Calculated properties

According to the study of doping limits (r2SCAN, against HSE06's band edges), monoclinic Ga5Sc3O12 [Cm, No. 8] has a depth of the n-type pinning level below the bottom of the conduction band of -0.18 eV. According to r2SCAN, the cubic ZnW31(111) surface [Fm-3m, No. 225] has a surface energy per unit area of 3.63 J/m². At the r2SCAN level, the orthorhombic Pd2Sc(131) surface [Fddd, No. 70] (remark: on (131), next to Pd and Sc) shows a N2 dissociation barrier starting from the gas-phase molecule at the r2SCAN level of 1.13 eV, a dissociation barrier of adsorbed N2 (r2SCAN) of 1.54 eV, a r2SCAN transition-state energy for N2 dissociation of 1.128 eV and an adsorption energy ΔE_ads of N2 dissociated into neighboring fragments, calculated with r2SCAN of -0.27 eV. At the r2SCAN+U level, tetragonal InCu2O4 [I4_1/a, No. 88] shows an E_form of -1.13 eV atom⁻¹. At the the study of adsorption in HSE06+D4 (starting from r2SCAN's structures) level, the cubic InRu4Hf3(110) surface [Im-3m, No. 229] shows an adsorption energy E_ads of CO calculated using HSE06 with the D4 dispersion correction of -2.929 eV. According to r2SCAN, CaU2O6 [P-3m1] (remark: the magnetic order is undecided) has a largest atom-resolved magnetic moment of 0.82 μB and a μ_0M_s of 0.20 T. At the r2SCAN level, PbTa2O6 [Pnma] shows an E_form of -2.77 eV atom⁻¹. At the r2SCAN+rVV10 level, cubic TaAu3Te4 [P-43m, No. 215] shows an E_form of -0.20 eV atom⁻¹. According to r2SCAN+rVV10, cubic CuTeSe [P2_13, No. 198] has a net spin moment of 0.00 μ_B/atom. According to r2SCAN+rVV10, the monoclinic ZrZnCuTe3(001) surface [C2/m, No. 12] (remark: perhaps lowered by a distortion) has a surface energy per unit area of 0.34 J/m². According to r2SCAN+rVV10, Ag(SeO3)Br [P-1] has an E_form of -0.46 eV atom⁻¹. At the r2SCAN level, cubic Al4YGd [F-43m, No. 216] shows a surface energy of the most stable facet and termination of 1.42 J/m². At the r2SCAN level, hexagonal In3Co2Hf3 [P-62m, No. 189] shows a shear modulus μ of 69 GPa and a Young's modulus (Y) of 175 GPa. According to r2SCAN, La3Pt2Cu [Pnma] (remark: the magnetic order is undecided) has a net spin moment of 0.04 μ_B/atom. According to r2SCAN, the rhombohedral Al2Mo3Nb3(10-11) surface [R32, No. 155] has a work function Φ of 3.88 eV. At the r2SCAN, against HSE06's band edges level, a substitutional As impurity at the S site in orthorhombic GaCuSeS [I2_12_12_1, No. 24] shows an acceptor energy level EA measured from the top of the valence band of 0.23 eV and a deepest defect level measured from the nearest band edge of 0.23 eV. At the r2SCAN level, the monoclinic K3As2Te4(001) surface [P2_1/c, No. 14] shows a surface energy per unit area of 0.17 J/m². According to PBEsol, tetragonal WTa4 [I4/m, No. 87] has an incompressibility of 225 GPa. At the LDA level, Zr3Ge [P42/n] shows a V/N of 19.9 Å³/atom. According to r2SCAN+U with 0 eV on Mo, double perovskite Ba2NiMoO6 [Fm-3m] (element: O, face: (1 1 1), u: Mo 0) has an O vacancy formation energy E_vac at the surface of 2.82 eV. At the r2SCAN level, a neutral Y vacancy in YAgPb [P-62m] (Y-rich) shows an E_form of 2.59 eV. At the r2SCAN+rVV10 level, cubic CuY [Pm-3m, No. 221] shows a shear modulus μ of 39 GPa and a Young's modulus (Y) of 100 GPa. In the lab, TiO2 (C2/m) shows a density of 3.73 g/cm³ (TiO2(B), monoclinic). In the lab, TiO2 (phase not stated) shows a cohesive energy of 6.45 eV per atom (heats of formation). At the r2SCAN+rVV10 level, titania(B) [C2/m, No. 12] shows a mass density of 3.74 g/cc, an energy above the lowest-energy combination of other phases of 13 meV atom⁻¹ and a cohesion energy of 6.90 eV atom⁻¹. According to r2SCAN, Ag4Cd3Sn [Pmma] has a net spin moment of 0.00 μ_B/atom. At the r2SCAN level, tetragonal Sc4BiTe3 [I4/mmm, No. 139] shows an incompressibility of 66 GPa. At the a learned potential, on slabs that it relaxed and DFT didn't level, monoclinic nickel(II) tungstate [P2/c, No. 13] shows a Wulff-averaged surface energy from slabs optimized by a machine learning interatomic potential without DFT relaxation of 1.05 J/m², a relative area of the predominant {hkl} family on the equilibrium crystal shape (ECS), from MLIP-optimized slabs without DFT reoptimization of 29 %, an equilibrium morphology flatness from MLFF-optimised slabs without DFT re-optimisation of 1.22, an equilibrium crystal shape (ECS) elongation from MLFF-relaxed slabs without DFT relaxation of 1.124 and an ECS sphericity from MLFF-relaxed slabs without DFT relaxation of 0.92. At the r2SCAN level, tetragonal Cu4Pt5 [I4/mmm, No. 139] shows a net spin moment of 0.00 μ_B/atom. At the G0W0 from r2SCAN (with r2SCAN's spin-orbit coupling added) level, orthorhombic ZnNa2Se2 [Ibam, No. 72] shows a computed direct bandgap Eg,dir (G0W0 with SOC) of 3.57 eV and a computed G₀W₀+SOC gap difference Eg(direct) − Eg(fundamental) of 0.00 eV. At the r2SCAN level, a neutral Ga vacancy defect in orthorhombic Ga4Au4Ba3 [Immm, No. 71] (Ga-rich) shows an E_form of 0.52 eV. According to r2SCANh, triclinic Ti16AlBi7O44 [P1, No. 1] has a V/N of 12.1 Å³/atom. According to HSE06, rhombohedral AlCdSbTe [R3m, No. 160] has a computed min. direct gap of 1.75 eV and a computed band-gap energy (incl. SOC) of 1.49 eV. At the r2SCAN level, triclinic SnZr3O8 [P1, No. 1] (ISPIN = 1) shows an E_form of -3.24 eV atom⁻¹.